MoZr₂N₃ in P-3m1 | PET-MAD-S 1.6 (machine-learned potential) (remark: without LO-TO splitting) | highest optical phonon frequency at Γ: 560 cm^-1
GaBP₂ in R3m, (0001) plane strained biaxially by -1.6% | PET-OMat-S (machine-learned potential) (remark: without LO-TO splitting) | highest optical phonon frequency at Γ: 709 cm^-1
cubic WO₃ | WC (remark: without LO-TO splitting) | highest optical phonon frequency at Γ: 579 cm^-1
FeTeSe in Pmn2₁, uniaxial strain ε = +1.5% along [010] | GGA-PBEsol (remark: without LO-TO splitting) | highest optical phonon frequency at Γ: 291 cm^-1
GaAlP2 in P3m1, -1.6% uniaxial strain along [0001] | GFN1-xTB (tight binding) (remark: without LO-TO splitting) | highest optical phonon frequency at Γ: 371 cm^-1
BiPb2TaO6 in Fm-3m | LDA (remark: without LO-TO splitting) | highest optical phonon frequency at Γ: 863 cm^-1
Nb₃Mo₅N₈ in Cm | PET-MAD-S 1.6 (machine-learned potential) (remark: without LO-TO splitting) | highest optical phonon frequency at Γ: 595 cm^-1
CdS in F-43m, in the unit cell of CdSe | GGA-PBE (remark: without LO-TO splitting) | highest optical phonon frequency at Γ: 165 cm^-1; vs lab value: unstrained CdS (wurtzite, P63mc): zone-centre TO phonon = 235 cm⁻¹ (E1 (E perpendicular to c))